Computed values

crystal; space group; system; theory; remark; result
rhombohedral Eu2SeTe; R-3m; -0.8% (0001) biaxial strain; SevenNet-l3i5 (machine-learned potential); -; "energy relative to the unstrained cell 0.682 meV/atom; mean in-plane stress, positive in tension -0.427 GPa"
orthorhombic InAl3As4; Amm2; -1.5% (010) biaxial strain; PBEsol; -; "energy relative to the unstrained cell 4.653 meV/atom; mean in-plane stress, positive in tension -2.055 GPa"
tetragonal ScCu2InS4; I-4; -0.75% (100) biaxial strain; PBEsol; -; "energy relative to the unstrained cell 0.460 meV/atom; mean in-plane stress, positive in tension -0.426 GPa"
orthorhombic CoNi3B2; Fmm2; uniaxial strain ε = -1% along [001]; PET-OMat-S (machine-learned potential); -; "energy relative to the unstrained cell 0.970 meV/atom; uniaxial stress, positive in tension -3.537 GPa"
VSe2 (vanadium diselenide); -; 2D sheet, +1% uniaxial strain along the shortest lattice vector, other dimensions fixed; PBEsol; not the ground state; "energy relative to the unstrained cell 0.717 meV/atom; uniaxial stress, positive in tension 0.790 N/m"
tetragonal HfSnSi2O8; I-4m2; +2% (110) biaxial strain; PBE; -; "energy relative to the unstrained cell 8.040 meV/atom; mean in-plane stress, positive in tension 5.845 GPa"
TiCuSn; P63mc; +1.5% shear strain between [1-100] and [11-20]; MACE-MPA-0 (machine-learned potential); -; "energy relative to the unstrained cell 0.729 meV/atom; shear stress 0.909 GPa"
rhombohedral Ga2Al3As3Sb2; R3m; +1% (11-20) biaxial strain; SevenNet-l3i5 (machine-learned potential); -; "energy relative to the unstrained cell 1.610 meV/atom; mean in-plane stress, positive in tension 0.976 GPa"
PtNi3GeSi3; Pm; +1.6% biaxial strain in the (001) plane, other dimensions held; SevenNet-0 (machine-learned potential); -; "energy relative to the unstrained cell 6.970 meV/atom; mean in-plane stress, positive in tension 4.983 GPa"
orthorhombic ZrSi2O6; C222; [100] axis strained by +2%, remaining dimensions unchanged; rigid-ion Morse (force field); -; "energy relative to the unstrained cell 3.299 meV/atom; uniaxial stress, positive in tension 2.957 GPa"
Ta3VO10; Amm2; +1.6% biaxial strain in the (001) plane, other dimensions held; r2SCAN; doubtful; energy relative to the unstrained cell 5.445 meV/atom
CdZnO2; R3m; +2.25% shear strain between [11-20] and [0001]; PET-OMat-S (machine-learned potential); -; "energy relative to the unstrained cell 0.550 meV/atom; shear stress 0.518 GPa"
monoclinic HfTiO4 (hafnium titanate); P21/m; [010] axis strained by +3.6%, remaining dimensions unchanged; PBEsol; -; "energy relative to the unstrained cell 9.789 meV/atom; uniaxial stress, positive in tension 8.304 GPa"
orthorhombic BaIn2Al2; Imm2; +2.4% (001) biaxial strain; PET-OMat-S (machine-learned potential); -; "energy relative to the unstrained cell 5.412 meV/atom; mean in-plane stress, positive in tension 1.126 GPa"
monoclinic Ni3Au3Sn2; Pm; +0.5% (001) biaxial strain; PBEsol; -; "energy relative to the unstrained cell 0.113 meV/atom; mean in-plane stress, positive in tension 0.375 GPa"
Ti4Co7Ge3Si3; R3m; -3% biaxial strain in the (0001) plane, other dimensions held; PBEsol; -; "energy relative to the unstrained cell 37.30 meV/atom; mean in-plane stress, positive in tension -17.30 GPa"